Relaxed structures from a DFT study of these cases:
- an O vacancy with 2 N in place of 2 O beside it near the interface of orthorhombic Hf0.5Zr0.5O2(100) on amorphous SiO2
- an O vacancy near the interface of orthorhombic Hf0.5Zr0.5O2(100) on amorphous SiO2

They can include metastable forms and reference structures, such as a clean host or a free molecule. Learned potentials proposed many of the starting structures, and made any amorphous part.

A periodic cell (Hf25N2O171Si37Zr25, charge +2, net moment 2 μB), relaxed in r2SCAN:
260
Lattice="11.3069 0 0 0.0483 11.343 0 0 0 25.8547" pbc="T T T"
O 11.179 10.251 0.03
O 2.803 5.977 0.062
O 6.739 1.043 0.169
O 4.707 7.766 0.221
O 9.304 1.854 0.277
O 0.313 6.737 0.277
O 7.153 8.794 0.265
O 2.439 10.844 0.333
O 4.856 4.133 0.423
Zr 2.437 1.825 0.949
Zr 9.093 4.093 0.927
Hf 1.041 4.921 0.932
Zr 4.609 5.906 1.222
Zr 11.311 8.568 1.16
Zr 6.868 10.692 1.287
Hf 10.482 0.587 1.428
Hf 5.905 2.774 1.35
Hf 8.217 7.388 1.372
Hf 3.637 9.513 1.35
O 1.941 8.413 1.742
O 8.821 10.704 1.723
O 4.269 1.547 1.792
O 10.902 3.654 1.828
O 6.549 6.209 1.822
O 7.7 3.3 2.421
O 2.028 3.396 2.429
O 0.964 1.057 2.478
O 9.922 7.905 2.531
O 5.367 10.104 2.487
O 3.23 5.578 2.605
O 8.874 5.602 2.554
O 4.181 7.933 2.728
O 11.059 10.208 2.692
O 6.522 1.014 2.753
O 0.71 6.123 2.89
O 5.311 3.956 3.032
O 7.506 8.662 2.969
O 3.04 10.694 3.035
O 9.808 1.578 3.116
Zr 0.276 2.823 3.62
Zr 7.06 5.088 3.624
Zr 2.42 7.303 3.606
Zr 4.681 0.543 3.687
Zr 9.291 9.669 3.718
Hf 7.99 1.794 4.027
Hf 3.444 4.061 3.979
Hf 10.305 6.284 3.981
Hf 5.689 8.571 4.011
Hf 1.25 10.877 4.014
O 3.496 1.969 4.458
O 10.337 4.216 4.492
O 5.849 6.513 4.462
O 1.262 8.778 4.455
O 8.12 11.076 4.549
O 9.594 8.07 5.033
O 0.516 1.269 5.077
O 7.32 3.534 5.059
O 2.782 5.796 5.074
O 5.079 10.333 5.074
O 1.687 3.542 5.192
O 8.486 5.806 5.183
O 6.192 1.272 5.323
O 3.969 8.067 5.287
O 10.751 10.359 5.327
O 4.69 4.217 5.702
O 0.213 6.51 5.67
O 6.992 8.806 5.686
O 2.483 11.059 5.728
O 9.184 1.97 5.791
Zr 2.315 1.794 6.292
Zr 9.122 4.059 6.274
Zr 4.612 6.32 6.265
Zr 0.099 8.598 6.286
Zr 6.888 10.874 6.314
Hf 1.396 5.12 6.607
Hf 8.161 7.397 6.564
Hf 3.668 9.666 6.624
Hf 10.379 0.594 6.698
Hf 5.873 2.862 6.653
O 10.973 3.966 7.143
O 6.46 6.208 7.082
O 1.947 8.531 7.113
O 4.173 1.676 7.169
O 8.692 10.796 7.252
O 9.923 7.927 7.614
O 0.862 1.106 7.683
O 7.649 3.403 7.723
O 3.172 5.641 7.658
O 5.44 10.202 7.708
O 2.034 3.385 7.847
O 8.802 5.656 7.793
O 4.316 7.953 7.848
O 6.551 1.127 7.997
O 11.041 10.212 7.972
O 0.79 6.246 8.301
O 7.554 8.502 8.293
O 5.274 3.948 8.388
O 3.083 10.753 8.414
O 9.771 1.719 8.485
Zr 0.208 2.895 8.915
Zr 6.978 5.201 8.895
Zr 2.546 7.421 8.86
Zr 4.74 0.624 8.969
Zr 9.216 9.675 8.969
Hf 10.249 6.332 9.12
Hf 5.733 8.661 9.247
Hf 3.456 4.059 9.268
Hf 1.262 10.824 9.286
Hf 7.909 1.972 9.372
O 5.733 6.592 9.662
O 1.306 8.766 9.695
O 10.252 4.287 9.774
O 3.536 2.003 9.855
O 0.538 1.248 10.247
O 2.771 5.822 10.226
O 9.689 8.06 10.163
O 8.42 11.312 10.161
O 7.261 3.708 10.418
O 8.423 5.96 10.375
O 5.202 10.411 10.37
O 1.623 3.537 10.46
O 3.954 8.189 10.502
O 6.171 1.386 10.603
O 10.848 10.262 10.612
O 7.243 9.069 10.755
O 0.054 6.445 10.947
O 4.624 4.28 11.062
O 2.489 11.024 11.128
O 9.04 2.224 11.215
Hf 10.157 0.606 11.506
Zr 9.018 4.307 11.539
Zr 4.478 6.408 11.458
Zr 0.218 8.419 11.48
Zr 2.35 1.743 11.57
Zr 6.758 10.973 11.588
Hf 8.28 7.589 11.732
Hf 1.342 5.149 11.823
O 6.424 6.545 12.121
Hf 5.816 3.084 12.25
Hf 3.51 9.597 12.222
O 1.948 8.38 12.275
O 10.875 3.912 12.408
N 0.412 1.331 12.691
O 4.074 1.515 12.718
O 2.978 5.993 12.798
O 9.828 8.484 12.752
O 8.846 5.944 12.992
O 9.382 10.979 13.032
N 2.004 3.417 13.121
O 5.234 10.562 13.082
O 6.514 1.271 13.179
O 7.427 4 13.217
O 4.648 7.899 13.153
O 7.286 8.581 13.313
Si 0.401 2.912 13.395
Si 6.163 7.469 13.509
O 0.686 6.016 13.582
O 4.687 3.804 13.738
Si 5.079 0.704 13.768
Si 9.904 9.682 13.884
O 2.764 10.188 14
O 0.209 9.587 14.144
Si 7.843 5.324 14.153
Si 2.119 6.341 14.225
Si 3.171 3.777 14.353
O 6.607 6.328 14.597
O 11.059 2.797 14.826
Si 1.702 9.321 14.844
O 2.18 7.767 14.926
O 2.767 5.162 15.135
O 9.021 9.572 15.208
O 4.87 0.926 15.356
O 2.934 2.583 15.444
O 8.671 5.072 15.506
O 0.169 0.399 15.97
Si 10.973 1.904 16.16
Si 4.154 2.054 16.346
O 9.609 7.389 16.447
O 1.571 9.68 16.424
O 9.41 1.826 16.537
O 5.083 3.372 16.593
Si 9.163 8.928 16.689
Si 9.404 5.818 16.763
O 10.78 5.029 17.067
Si 0.431 10.587 17.101
O 0.529 2.656 17.294
O 7.497 3.285 17.439
O 10.367 9.751 17.402
O 7.748 9.06 17.493
O 3.707 1.533 17.824
Si 6.025 3.757 17.847
Si 8.675 2.31 17.887
Si 11.107 3.835 18.125
O 8.621 5.718 18.155
O 6.074 5.324 18.277
O 0.875 11.268 18.498
O 8.071 1.02 18.631
O 9.765 3.151 18.761
Si 7.054 8.94 18.977
O 5.551 2.852 19.099
Si 7.36 5.91 19.117
O 5.427 9.042 19.175
Si 4.246 1.928 19.326
O 0.79 4.335 19.263
O 7.363 7.46 19.526
O 1.302 6.932 19.67
Si 8.424 0.157 19.947
O 7.709 10.084 19.908
Si 0.285 10.942 19.975
O 10.043 11.28 20.038
O 4.676 0.582 20.088
O 0.48 9.367 20.198
Si 1.166 5.454 20.323
O 3.289 2.721 20.392
O 3.037 8.797 20.435
O 7.505 5.062 20.481
Si 1.528 8.237 20.607
Si 4.647 8.825 20.597
O 2.58 5.132 21.015
O 0.961 0.46 21.122
O 8.002 1.028 21.219
O 5.067 4.449 21.253
O 5.126 7.468 21.346
Si 3.563 3.945 21.451
O 0.044 5.522 21.504
Si 4.676 0.2 21.667
Si 6.582 4.66 21.741
O 5.063 9.975 21.663
O 1.124 7.823 22.142
O 3.253 0.437 22.345
Si 7.225 1.705 22.424
O 7.177 3.308 22.367
Si 1.679 0.652 22.536
O 5.74 1.08 22.505
Si 0.373 6.497 22.75
O 6.516 5.85 22.855
Si 5.421 7.039 22.87
O 3.398 3.643 23.048
O 1.385 2.118 23.167
O 4.034 6.569 23.57
O 1.515 5.851 23.709
O 10.368 6.718 23.654
O 1.233 10.906 23.657
O 8.072 1.374 23.775
O 5.989 8.273 23.775
Si 2.513 2.821 24.128
Si 2.696 6.657 24.453
O 2.274 8.228 24.84
O 3.317 1.708 24.974
Si 10.159 6.417 25.245
Si 1.129 11.079 25.242
Si 7.926 1.877 25.273
Si 5.743 8.725 25.286
O 1.876 3.548 25.499
O 10.654 4.756 25.509
O 7.421 3.379 25.64
O 5.154 10.173 25.739
O 0.606 1.201 25.798
O 8.618 5.882 25.801
O 9.668 7.977 25.837

A periodic cell (Hf25N2O171Si37Zr25), relaxed in r2SCAN:
260
Lattice="11.3069 0 0 0.0483 11.343 0 0 0 25.8547" pbc="T T T"
O 9.677 7.967 -0.002
O 11.196 10.246 0.025
O 6.736 1.027 0.166
O 2.86 5.988 0.152
O 4.937 7.637 0.224
O 7.256 8.816 0.243
O 9.308 1.837 0.263
O 0.332 6.753 0.306
O 4.872 4.076 0.397
O 2.446 10.904 0.368
Zr 2.428 1.814 0.938
Zr 9.114 4.084 0.927
Hf 1.086 4.944 0.938
Hf 3.551 9.288 1.075
Zr 11.294 8.579 1.179
Zr 4.643 5.813 1.27
Zr 6.843 10.659 1.287
Hf 10.471 0.579 1.431
Hf 5.913 2.74 1.355
Hf 8.227 7.369 1.386
O 8.809 10.703 1.738
O 4.259 1.549 1.769
O 10.918 3.641 1.808
O 6.595 6.161 1.839
O 1.856 8.415 1.878
O 7.7 3.278 2.418
O 2.036 3.377 2.421
O 5.325 10.052 2.419
O 0.948 1.05 2.457
O 9.915 7.89 2.547
O 3.222 5.552 2.646
O 8.902 5.572 2.556
O 4.161 7.888 2.653
O 11.04 10.203 2.7
O 6.494 0.983 2.755
O 0.709 6.08 2.913
O 5.302 3.981 2.996
O 7.49 8.652 2.954
O 3.015 10.68 3.027
O 9.795 1.578 3.105
Zr 4.605 0.469 3.624
Zr 0.273 2.808 3.607
Zr 7.073 5.072 3.629
Zr 2.426 7.298 3.611
Zr 9.279 9.656 3.727
Hf 7.966 1.769 4.025
Hf 3.44 4.04 3.996
Hf 10.313 6.262 3.993
Hf 5.652 8.559 3.959
Hf 1.263 10.845 3.995
O 3.504 1.948 4.448
O 5.832 6.496 4.443
O 10.331 4.197 4.491
O 1.246 8.758 4.495
O 8.116 11.059 4.546
O 0.517 1.243 5.042
O 9.582 8.051 5.039
O 5.075 10.307 5.05
O 7.309 3.512 5.051
O 2.773 5.774 5.098
O 1.681 3.521 5.188
O 8.478 5.789 5.186
O 6.21 1.247 5.348
O 3.949 8.051 5.252
O 10.731 10.337 5.333
O 4.695 4.2 5.7
O 0.202 6.49 5.686
O 6.975 8.78 5.661
O 2.487 11.041 5.722
O 9.185 1.959 5.772
Zr 2.313 1.77 6.278
Zr 9.114 4.038 6.275
Zr 4.606 6.306 6.256
Zr 0.088 8.583 6.293
Zr 6.875 10.847 6.31
Hf 1.396 5.1 6.613
Hf 8.146 7.388 6.564
Hf 3.667 9.65 6.617
Hf 10.369 0.58 6.675
Hf 5.867 2.829 6.659
O 10.965 3.951 7.133
O 6.451 6.191 7.08
O 1.943 8.526 7.125
O 4.161 1.662 7.17
O 8.68 10.786 7.24
O 0.851 1.087 7.628
O 9.909 7.906 7.616
O 7.64 3.384 7.716
O 3.172 5.625 7.661
O 5.429 10.188 7.701
O 2.027 3.368 7.844
O 8.788 5.639 7.796
O 4.317 7.937 7.833
O 6.528 1.12 8.025
O 11.023 10.197 7.977
O 0.785 6.229 8.302
O 7.543 8.509 8.289
O 5.265 3.933 8.396
O 3.086 10.737 8.406
O 9.76 1.711 8.455
Zr 0.203 2.867 8.9
Zr 6.968 5.176 8.899
Zr 2.545 7.395 8.855
Zr 4.719 0.622 9.001
Zr 9.204 9.687 8.98
Hf 10.239 6.327 9.117
Hf 5.729 8.663 9.25
Hf 3.446 4.02 9.284
Hf 1.261 10.784 9.267
Hf 7.919 1.939 9.377
O 5.736 6.589 9.662
O 1.288 8.724 9.693
O 10.246 4.271 9.763
O 3.528 1.998 9.862
O 0.562 1.198 10.15
O 8.371 11.285 10.109
O 2.761 5.798 10.228
O 9.675 8.062 10.161
O 7.276 3.681 10.42
O 8.421 5.945 10.373
O 5.216 10.406 10.379
O 1.585 3.519 10.461
O 3.945 8.179 10.496
O 6.177 1.383 10.645
O 10.868 10.262 10.655
O 7.223 9.042 10.777
O 0.028 6.434 10.943
O 4.635 4.282 11.063
O 2.487 10.993 11.11
O 9.083 2.191 11.209
Zr 9.04 4.282 11.534
Zr 4.469 6.394 11.452
Zr 0.21 8.411 11.487
Hf 10.298 0.656 11.587
Zr 2.228 1.711 11.614
Zr 6.81 10.979 11.607
Hf 8.271 7.566 11.725
Hf 1.314 5.132 11.83
O 6.415 6.513 12.125
Hf 3.517 9.603 12.2
Hf 5.798 3.069 12.258
O 1.943 8.399 12.282
O 10.858 3.925 12.438
N 0.455 1.335 12.749
O 4.052 1.521 12.717
O 2.955 6.012 12.786
O 9.816 8.447 12.759
O 8.837 5.927 12.989
O 9.268 10.938 12.957
N 1.99 3.454 13.122
O 5.231 10.556 13.083
O 6.496 1.27 13.21
O 7.428 3.972 13.235
O 4.647 7.88 13.158
O 7.286 8.542 13.33
Si 0.398 2.874 13.405
Si 6.158 7.436 13.509
O 0.663 6.068 13.567
O 4.673 3.82 13.745
Si 5.045 0.701 13.755
Si 9.849 9.69 13.838
O 2.755 10.206 13.981
Si 7.847 5.303 14.149
O 0.164 9.633 14.111
Si 2.098 6.379 14.206
Si 3.149 3.81 14.341
O 6.602 6.296 14.604
Si 1.664 9.361 14.803
O 11.077 2.946 14.866
O 2.138 7.804 14.923
O 2.753 5.204 15.124
O 8.993 9.587 15.187
O 4.83 0.93 15.351
O 2.91 2.629 15.456
O 8.695 5.095 15.508
O 0.165 0.491 15.939
Si 10.986 2 16.151
Si 4.13 2.067 16.331
O 1.525 9.738 16.386
O 9.42 1.892 16.536
O 9.619 7.427 16.468
O 5.073 3.375 16.596
Si 9.151 8.966 16.671
Si 9.406 5.851 16.766
O 10.779 5.085 17.134
Si 0.402 10.669 17.055
O 0.52 2.712 17.336
O 7.485 3.301 17.449
O 10.333 9.836 17.368
O 7.736 9.07 17.488
O 3.686 1.541 17.815
Si 8.674 2.337 17.888
Si 6.007 3.756 17.852
O 8.583 5.742 18.134
Si 11.091 3.875 18.178
O 6.044 5.321 18.299
O 0.79 0.028 18.45
O 8.087 1.029 18.619
O 9.739 3.181 18.788
Si 7.047 8.945 18.973
O 5.543 2.833 19.093
Si 7.341 5.916 19.118
O 5.422 9.039 19.186
Si 4.228 1.92 19.316
O 0.731 4.348 19.364
O 7.353 7.467 19.529
O 1.286 6.931 19.691
Si 8.429 0.164 19.936
O 7.711 10.092 19.894
Si 0.291 10.975 19.924
O 0.51 9.393 20.016
O 10.045 11.284 20.05
O 4.656 0.569 20.073
O 3.278 2.715 20.386
Si 1.198 5.472 20.389
O 3.037 8.797 20.433
O 7.511 5.068 20.479
Si 1.507 8.278 20.566
Si 4.645 8.814 20.614
O 2.668 5.163 20.956
O 0.976 0.43 21.108
O 8 1.024 21.21
O 5.101 4.379 21.254
Si 3.579 3.94 21.443
O 5.12 7.46 21.366
Si 4.671 0.201 21.658
Si 6.601 4.647 21.747
O 0.191 5.544 21.658
O 5.068 9.977 21.663
O 1.009 7.989 22.087
O 3.252 0.441 22.335
Si 7.232 1.701 22.422
O 7.23 3.305 22.364
Si 1.678 0.65 22.534
O 5.735 1.103 22.474
Si 0.433 6.65 22.822
O 6.51 5.827 22.853
Si 5.439 7.044 22.899
O 3.359 3.674 23.031
O 1.377 2.125 23.134
O 4.084 6.661 23.674
O 10.379 6.763 23.676
O 6.129 8.263 23.735
O 1.235 10.914 23.656
O 8.061 1.347 23.774
O 1.602 6.24 23.842
Si 2.494 2.833 24.117
Si 2.813 6.942 24.669
O 3.299 1.71 24.941
O 2.65 8.47 25.17
Si 1.144 11.082 25.247
Si 7.924 1.86 25.276
Si 10.182 6.42 25.262
Si 5.865 8.676 25.256
O 1.865 3.564 25.475
O 10.682 4.771 25.507
O 7.436 3.365 25.631
O 5.199 10.098 25.66
O 0.593 1.204 25.778
O 8.635 5.871 25.802

A periodic cell (Hf25N2O171Si37Zr25, charge -2), relaxed in r2SCAN:
260
Lattice="11.3069 0 0 0.0483 11.343 0 0 0 25.8547" pbc="T T T"
O 11.186 10.271 0.019
O 6.729 1.079 0.133
O 2.877 6.013 0.145
O 4.943 7.662 0.235
O 7.268 8.856 0.245
O 9.311 1.891 0.262
O 0.356 6.797 0.286
O 4.887 4.141 0.367
O 2.442 10.93 0.358
Zr 9.11 4.139 0.945
Zr 2.412 1.857 0.957
Hf 1.098 4.993 0.958
Hf 3.561 9.331 1.087
Zr 11.299 8.614 1.191
Hf 5.907 2.799 1.34
Zr 4.645 5.846 1.301
Zr 6.839 10.714 1.272
Hf 10.465 0.624 1.434
Hf 8.232 7.413 1.398
O 4.252 1.615 1.748
O 8.801 10.756 1.714
O 10.915 3.7 1.808
O 6.6 6.209 1.833
O 1.87 8.451 1.855
O 0.942 1.109 2.446
O 7.685 3.338 2.404
O 2.023 3.435 2.407
O 5.322 10.099 2.393
O 3.186 5.606 2.646
O 8.896 5.631 2.568
O 9.912 7.945 2.552
O 6.479 1.045 2.709
O 4.157 7.938 2.668
O 11.042 10.254 2.667
O 0.69 6.146 2.91
O 7.485 8.688 2.948
O 5.281 4.067 2.963
O 3.014 10.736 2.99
O 9.785 1.637 3.084
Zr 4.606 0.533 3.62
Zr 0.258 2.882 3.621
Zr 2.425 7.354 3.637
Zr 7.063 5.147 3.653
Zr 9.275 9.718 3.732
Hf 7.947 1.835 4.011
Hf 3.428 4.11 4.019
Hf 10.305 6.327 4.026
Hf 5.659 8.612 3.978
Hf 1.265 10.907 3.981
O 3.482 2.017 4.405
O 5.825 6.551 4.444
O 10.32 4.263 4.484
O 1.248 8.822 4.475
O 8.076 11.122 4.48
O 0.506 1.311 5.019
O 7.289 3.585 5.039
O 5.061 10.366 5.019
O 2.751 5.846 5.113
O 9.57 8.123 5.056
O 1.672 3.595 5.193
O 8.47 5.859 5.217
O 10.725 10.411 5.238
O 6.173 1.327 5.279
O 3.959 8.103 5.275
O 9.16 2.035 5.726
O 4.68 4.282 5.69
O 0.186 6.551 5.7
O 6.961 8.832 5.663
O 2.479 11.105 5.69
Zr 2.313 1.843 6.283
Zr 9.098 4.114 6.314
Zr 4.566 6.374 6.315
Zr 0.076 8.676 6.293
Zr 6.841 10.932 6.3
Hf 10.369 0.653 6.609
Hf 8.12 7.465 6.624
Hf 3.648 9.709 6.64
Hf 5.871 2.9 6.653
Hf 1.372 5.176 6.67
O 4.143 1.767 7.116
O 10.944 4.007 7.128
O 6.425 6.259 7.105
O 1.937 8.543 7.1
O 8.695 10.822 7.095
O 0.837 1.178 7.607
O 9.902 7.994 7.646
O 5.414 10.252 7.648
O 7.637 3.468 7.71
O 3.147 5.701 7.685
O 11.068 10.264 7.795
O 6.508 1.212 7.904
O 2 3.438 7.862
O 8.789 5.733 7.855
O 4.268 8.023 7.916
O 0.754 6.3 8.349
O 7.497 8.543 8.345
O 3.047 10.829 8.345
O 9.751 1.752 8.367
O 5.258 3.984 8.396
Zr 0.18 2.9 8.918
Zr 6.945 5.271 8.942
Zr 2.486 7.496 8.925
Zr 9.21 9.797 8.901
Zr 4.732 0.67 8.981
Hf 10.213 6.501 9.224
Hf 1.22 10.921 9.202
Hf 7.929 1.915 9.346
Hf 3.463 4.004 9.33
Hf 5.698 8.728 9.363
O 1.195 8.843 9.631
O 5.667 6.615 9.74
O 3.467 1.984 9.838
O 10.364 4.422 9.808
O 8.041 11.22 9.759
O 0.542 1.305 10.18
O 2.745 5.845 10.248
O 9.591 8.225 10.26
O 5.125 10.492 10.258
O 10.658 10.514 10.297
O 7.284 3.746 10.394
O 8.429 6.01 10.417
O 1.59 3.584 10.463
O 6.166 1.508 10.591
O 3.906 8.234 10.657
O 9.186 2.248 11.042
O 11.327 6.602 11.047
O 6.998 8.92 11.013
O 4.604 4.298 11.094
O 2.17 10.877 11.112
Zr 9.066 4.267 11.466
Zr 0.103 8.847 11.493
Hf 1.241 5.181 11.613
Zr 4.405 6.428 11.552
Zr 2.074 1.682 11.739
Zr 6.815 10.979 11.677
Hf 10.354 0.58 11.755
Hf 8.243 7.56 11.9
Hf 5.943 3.031 12.078
O 6.378 6.297 12.19
O 1.801 8.368 12.314
Hf 3.25 9.693 12.383
O 8.523 11.337 12.42
O 10.884 4.086 12.49
O 2.633 5.971 12.862
O 9.877 8.232 12.921
O 8.813 5.787 13.013
N 11.057 10.443 12.95
O 3.396 0.682 13.062
O 6.033 1.219 13.084
O 5.234 10.271 13.143
N 1.952 3.306 13.201
O 7.554 3.726 13.224
O 4.596 7.486 13.401
O 4.663 3.329 13.588
O 7.286 8.167 13.623
Si 6.129 7.082 13.656
Si 4.82 0.39 13.8
Si 0.436 3.715 13.825
Si 10.334 9.391 14.018
Si 7.901 5.058 14.155
Si 3.253 3.451 14.314
O 2.73 9.734 14.341
O 0.703 5.26 14.419
Si 2.214 5.961 14.473
O 10.992 2.652 14.748
O 6.57 5.864 14.68
O 0.207 8.714 14.916
O 3.198 4.872 15.127
O 9.147 9.648 15.124
O 2.28 7.3 15.329
Si 1.782 8.854 15.27
O 4.832 0.62 15.434
O 2.94 2.341 15.48
O 8.827 4.914 15.487
O 0.369 0.289 15.96
Si 11.086 1.78 16.099
Si 4.162 1.789 16.361
O 9.468 7.361 16.462
O 9.546 1.597 16.562
O 5.145 3.084 16.567
Si 9.164 8.962 16.591
Si 9.437 5.771 16.733
O 1.697 9.505 16.792
O 10.853 5.079 17.128
Si 0.477 10.506 17.148
O 0.588 2.683 17.189
O 7.564 3.055 17.408
O 7.732 9.146 17.402
O 10.363 9.723 17.407
Si 6.084 3.527 17.793
O 3.704 1.375 17.882
Si 8.788 2.14 17.867
Si 11.158 3.806 18.093
O 8.631 5.536 18.104
O 6.097 5.105 18.194
O 0.676 0.058 18.493
O 8.226 0.873 18.681
O 9.839 3.057 18.707
Si 7.068 8.896 18.876
Si 7.347 5.785 19.009
O 5.609 2.682 19.091
O 5.461 9.044 19.196
O 0.762 4.28 19.322
O 7.308 7.36 19.277
Si 4.272 1.813 19.35
O 1.317 6.875 19.672
O 7.796 9.918 19.899
Si 8.477 0.006 20.011
O 0.645 9.374 19.981
Si 0.319 10.939 19.984
O 4.69 0.488 20.154
O 10.076 11.136 20.288
O 3.327 2.648 20.396
O 7.509 5.067 20.446
Si 1.207 5.41 20.359
Si 1.574 8.217 20.549
O 3.119 8.687 20.461
Si 4.724 8.773 20.635
O 2.674 5.095 20.927
O 1.048 0.429 21.113
O 7.925 0.859 21.242
O 5.113 4.357 21.205
Si 3.603 3.895 21.432
O 5.25 7.424 21.364
O 0.213 5.505 21.641
Si 4.695 0.14 21.739
Si 6.612 4.611 21.707
O 5.105 9.918 21.724
O 1.022 7.952 22.053
O 7.245 3.243 22.263
O 3.273 0.375 22.403
Si 7.234 1.647 22.433
Si 1.704 0.649 22.56
O 5.733 1.066 22.562
Si 0.457 6.619 22.809
O 6.527 5.749 22.859
Si 5.494 7.003 22.915
O 3.403 3.665 23.026
O 1.416 2.141 23.122
O 4.109 6.665 23.654
O 10.405 6.763 23.662
O 1.204 10.932 23.663
O 8.102 1.381 23.775
O 1.638 6.235 23.82
O 6.192 8.207 23.763
Si 2.516 2.855 24.129
Si 2.838 6.959 24.661
O 3.307 1.732 24.954
O 2.68 8.491 25.136
Si 7.933 1.911 25.273
Si 10.198 6.454 25.263
Si 5.88 8.686 25.263
Si 1.133 11.108 25.257
O 1.871 3.6 25.467
O 10.692 4.812 25.513
O 7.445 3.418 25.608
O 5.208 10.116 25.62
O 0.587 1.237 25.768
O 8.644 5.912 25.799
O 9.691 7.997 25.847
